Computed values

[HISS] NiPd3In2 (P-3m1): computed energy band gap = 0.00 eV
[r2SCAN+SOC] Ta2Nb2Pt (Cm, monoclinic), +3.6% strain applied along the [010] axis: computed energy band gap = 0.00 eV
[HSE06 hybrid DFT] HPbSI (C2/m, monoclinic): computed energy band gap = 2.63 eV
[HSE12] calcium disulfide (I4/mcm, tetragonal): computed energy band gap = 2.52 eV
[HSE06 hybrid DFT] molybdenum diarsenide (Fd-3m, cubic): computed energy band gap = 0.00 eV; vs measured: MoAs2 (C2/m): band gap 0 eV (a metal, no gap)
[PBEsol+DMFT] Ru2Ga3 (I4/mmm, tetragonal), +0.75% strain applied along the [100] axis: computed energy band gap = 0.00 eV
[DFT-LDA] ordered Ba0.5Ca0.5Ge2O5 (P1, triclinic): computed energy band gap = 2.33 eV
[HSE06 hybrid DFT] TiSi3C4 (Amm2, orthorhombic): computed energy band gap = 2.39 eV
[r2SCAN+D3(BJ)] LiTlS2 (P-4m2, tetragonal): computed energy band gap = 1.22 eV
[DFT (PBEsol)] AgIF6 (Fm-3m, cubic): computed energy band gap = 1.79 eV
[r2SCAN meta-GGA] Al2AsSb (P3m1): computed energy band gap = 0.75 eV
[DFT-LDA] stannite Cu2ZnSiTe4 (I-42m), +2.4% biaxial strain in the (100) plane (remark: doubtful: the gap is so narrow that the bands may be crossed or inverted): computed energy band gap = 0.04 eV; vs measured: unstrained Cu2ZnSiTe4 (stannite, I-42m): band gap 1.47 eV (300 K, direct)
[HISS] AgCd2InO4 (I-42m), on the lattice of AgZn2InO4: computed energy band gap = 1.37 eV
[HSE06 hybrid DFT] AuAlS2 (C2/c, monoclinic), +1.5% isotropic strain within the (001) plane: computed energy band gap = 1.58 eV
[M06] akimotoite (magnesium metasilicate), +1.5% strain applied along the [1-100] axis: computed energy band gap = 9.03 eV; vs measured: unstrained MgSiO3 (enstatite, Pbca): band gap 8.8 eV (300 K, normal-incidence specular reflectance)
[DFT (PBEsol)] AgZnSH (R-3m): computed energy band gap = 1.25 eV